First-principles data

FeGa₂Al₆, (101̄0)-oriented slab, ca. 12 Å thick, in the ordered crystal's own setting
functional: GGA-PBEsol
electronic density of states near the Fermi level (within about 0.2 eV): 0.399 states/eV per atom
spin polarization P close to the Fermi level: 1.63 %
largest on-site spin moment: 0.603 Bohr magnetons

Sc2PtPd [Fm-3m], (110) surface, 13.8 Å film
functional: HSE
electronic density of states near the Fermi level (within about 0.2 eV): 0.532 states/eV per atom

TaSi [P2₁3], (001) face, 10.0 Å thick layer
functional: LDA (VWN)
electronic density of states near the Fermi level (within about 0.2 eV): 0.466 states/eV per atom

HfPd₂P₂ [P3̄m1]
functional: GGA-PBEsol
electronic density of states near the Fermi level (within about 0.2 eV): 0.618 states/eV per atom

Ba₅Ag [P4/mmm]
functional: GGA-PBEsol
electronic density of states near the Fermi level (within about 0.2 eV): 1.458 states/eV per atom
Hill shear modulus: 5.03 GPa
Hill-averaged Young's modulus: 13.14 GPa
stiffness matrix element C11: 29.17 GPa
stiffness matrix element C12: 2.06 GPa
stiffness matrix element C13: 6.27 GPa

Ba₃SnN [P6₃/mmc], (112̄0) face, 11.3 Å thick layer
functional: r2SCAN+SOC
electronic density of states near the Fermi level (within about 0.2 eV): 0.805 states/eV per atom

Sr2Au3Al6 [P-62m], (10-10) surface, 13.7 Å film
functional: vdW-DF2
remark: doubtful
electronic density of states near the Fermi level (within about 0.2 eV): 0.465 states/eV per atom

tin [Pa3̄], (110) face, 6.4 Å thick layer
functional: r²SCAN
remark: doubtful
electronic density of states near the Fermi level (within about 0.2 eV): 0.538 states/eV per atom

Ta₂Co₃Cu₃ [Cm], (010) face, 3.6 Å thick layer
functional: r²SCAN
electronic density of states near the Fermi level (within about 0.2 eV): 0.397 states/eV per atom
spin polarization P close to the Fermi level: -21.70 %
largest on-site spin moment: 1.720 Bohr magnetons

LaZnAs₂ [P4/nmm], (100) face, 4.1 Å thick layer
functional: GGA-PBEsol
remark: doubtful
electronic density of states near the Fermi level (within about 0.2 eV): 0.603 states/eV per atom

BaAg₃Sb₂ [C2/m], (110) face, 8.8 Å thick layer
functional: r²SCAN
electronic density of states near the Fermi level (within about 0.2 eV): 0.199 states/eV per atom

Au2GeBi2 [P-1], (110) surface, 7.7 Å film
functional: HLE17
electronic density of states near the Fermi level (within about 0.2 eV): 0.385 states/eV per atom

Ta₄Mo₅ [I4/mmm], (110) face, 6.8 Å thick layer
functional: r2SCAN+SOC
electronic density of states near the Fermi level (within about 0.2 eV): 1.017 states/eV per atom

IrPt₂B₂ [C2/m], (100) face, 12.1 Å thick layer
functional: r²SCAN
electronic density of states near the Fermi level (within about 0.2 eV): 0.418 states/eV per atom

Pd8AgZn2 [C2/m], (100) surface, 6.5 Å film
functional: LDA
remark: doubtful: the average over energy may be far from the value at the Fermi level itself, and can even change the other way
electronic density of states near the Fermi level (within about 0.2 eV): 0.936 states/eV per atom

Ag₂Al [P4/nmm]
functional: r2SCAN+SOC
remark: doubtful
electronic density of states near the Fermi level (within about 0.2 eV): 0.291 states/eV per atom